A neutral Se vacancy in MgCdZn2Se4 in I-4 (Se-rich) was studied in HSE06, where its energy of formation equals 3.6 eV. Within r2SCAN+rVV10, a neutral vacancy on the In sublattice (VIn) in InAgSeS in I2₁2₁2₁ (In-rich) is found to have an energy of formation of 4.0 eV. Within r2SCAN+rVV10, Ti₄CN₃ in R-3m is found to have a K0 of 292 GPa. Within r²SCAN, Sn₂Sr₃O₇ in Cmcm is found to have a theoretical band-gap energy of 3.1 eV. Tl on Al's site in Cu2InAlTe4 in I-4 was studied in r2SCAN+rVV10, against HSE06's band edges, where its acceptor energy level EA measured from the top of the valence band equals 1.51 eV and its distance of the deepest charge transition level from the closer band edge equals 0.04 eV. Within r2SCAN+rVV10, WZnSrBaO₆ in F-43m is found to have a conduction-band effective mass of 1.68 m_e. Li5SbO5 in C2/c was studied in r²SCAN, where its magnetization M equals 0.0 μB per atom. defect chalcopyrite Ga₂CdTe₄ was studied in r2SCAN+rVV10, where its effective static dielectric constant seen by a point charge equals 11.4. Within r2SCAN+rVV10, InBiBa₂S₅ in Cmc2₁ (remark: without LO-TO splitting) is found to have a highest phonon wavenumber at q = 0 (without LO–TO splitting) of 345 cm⁻¹. GaRbSe₂ in C2/c was studied in r2SCAN+rVV10, where its magnetization M equals 0.0 μB per atom. LaP₅ in P2₁/m was studied in the study of doping limits (r2SCAN, against HSE06's band edges), where its n-type dopability limit below the conduction-band minimum (CBM) equals -0.67 eV and its lowest Fermi level attainable by p-type doping, referenced to the VBM equals -0.76 eV. Within r2SCAN+rVV10, IrSc₃O in Cmcm is found to have an elastic shear modulus of 58 GPa and a tensile modulus of 152 GPa.